First-principles data

compound; system; method; remark; activation barrier from the separately adsorbed reactants [eV]
the reaction Al(CH3CH(CH2)CH3)3I* + TiI3* → Al(CH3CH(CH2)CH3)2I* + Ti(CH3CH(CH2)CH3)I3* on Al-terminated γ-TiAl(110); -; rev-vdW-DF2; this method missed its lab check; 1.15
*TiF4 + *SiCl3 → *TiF3 + *SiCl3F on Si-terminated C54-type TiSi2(111); -; rev-vdW-DF2; "this method missed its lab check; a lower path, on which other bonds change too, may exist; further bonds break past the saddle"; 1.45
H2O(a) + I(a) → HI(a) + OH(a) on θ-CuAl2(001) (Al-terminated); -; RPBE//rev-vdW-DF2; -; 0.83
H2* + Br* → HBr* + H* on the silicon-terminated (110) surface of Mo3Si; -; rev-vdW-DF2; "this method missed its lab check; the top lies below the separated reactants or products"; 1.17
reaction of adsorbed Rh(CH2CHCH2)3 with adsorbed O to give adsorbed Rh(CH2CHCH2)2(CH2CHCH) and adsorbed OH on Rh(111) pre-covered with 10.2 O atoms per nm²; 1.57 nm² cell; RPBE//rev-vdW-DF2; -; 1.71
reaction Ru(Me-amd)* + H* → Ru* + HMe-amd* on Ru/Si-terminated CsCl-type RuSi(110); HMe-amd: N,N'-dimethylacetamidine, Me-amd: N,N'-dimethylacetamidinate; r2SCAN+rVV10//rev-vdW-DF2; "the same calculation in rev-vdW-DF2 missed its lab check; only an estimate, as no saddle converged"; 1.22
surface reaction AlH3Br(ads) + ScBr2(ads) → AlH2Br(ads) + ScHBr2(ads) on Al/Sc-terminated Al3Sc(111); -; r2SCAN+rVV10//rev-vdW-DF2; "the same calculation in rev-vdW-DF2 missed its lab check; a lower minimum lies just before the saddle; further bonds break past the saddle; the top lies below the separated reactants or products"; -0.08
reaction Ru(chd)(CO)3* + O* → Ru(chd)(CO)2* + CO2* on Ru(10-11); chd: 1,3-cyclohexadiene; optB88-vdW//rev-vdW-DF2; "the same calculation in rev-vdW-DF2 missed its lab check; only an estimate, as no saddle converged"; 1.59